{"compound": "vacancy-ordered double perovskite Rb2SnBr6", "space_group": "Fm-3m", "system": "on the r2SCAN+rVV10 structure", "method": "G0W0@r2SCAN", "calculated E_gap [eV]": 3.51}